Calculated properties

With rev-vdW-DF2, we obtain for Ga₄TeSe₂S (Pm, no. 6) a cell volume per atom of 26 A^3/atom. Calculations on Li₂InSbSe₄ (I4̄m2, no. 119) with r²SCAN (remark: doubtful: it includes the strain energy of another functional's geometry) yield a ΔH_mix relative to LiInSe₂ (I41/amd) and LiSbSe₂ (I41/amd) of 4.809 meV/atom. Calculations on a Co-on-Fe substitution (Co_Fe) in double perovskite Ca₂FeSbO₆ (1 in 4) with r²SCAN (remark: not the ground state) yield a substitution energy E_sub of 1.6 eV. Calculations on an In-on-Co substitution (In_Co) in CsCl-type CoSi (Pm3̄m, no. 221) (12.5% In) with GGA-PBEsol yield a lattice constant a of 2.837 angstrom, an average distance from the impurity site to the 8 nearest atoms of 2.615 angstrom and a relative change in mean atomic volume of 9.309 %. Calculations on AgSnBi (I4mm, no. 107) with LDA (remark: doubtful: it includes the strain energy of another functional's geometry) yield a formation energy from the elements of 0.1 eV/atom. Experimentally, SiO2 (amorphous, fused silica) has a band gap of 9.0 eV (298 K). Calculations on SiO₂ (R32, no. 155) with r²SCAN yield a calculated band gap of 6.3 eV. Calculations on a neutral Hf vacancy (site 2 of 2) in CaHf4S8 (R-3m) (26-atom cell, from the pure elements) with SevenNet-l3i5 (machine-learned potential) yield an energy of formation of 5.4 eV. Calculations on NpB6 (P4/mmm) with GGA-PBEsol yield a calculated energy gap between occupied and unoccupied states of 0.000 eV.